Simulation summary

| Crystal | Symmetry | Theory | Surface energy [J m-2] |
|---|---|---|---|
| triclinic Nb3Te2Br4 (001) | #2 | r2SCAN+D4 | 0.10 |